| compound | symmetry | case | functional | remark | lowest stable net charge [e] |
|---|---|---|---|---|---|
| wurtzite GaN | P63mc | Li on Ga's site next to P on N's site | HSE06 | Li_Ga–P_N can rearrange into a lower defect; shallow levels aren't counted | -2 |
| baddeleyite-type hafnia | - | Ba substituting for Hf adjacent to Nb substituting for Hf | HSE06 | shallow levels aren't counted | -3 |
| monoclinic ZrO2 | P21/c | F on O's site next to Mg on Zr's site | HSE06 | shallow levels aren't counted | -1 |
| quartz (silicon dioxide) | P3221, No. 154 | B substituting for Si adjacent to Ga substituting for Si | HSE06 | shallow levels aren't counted | -2 |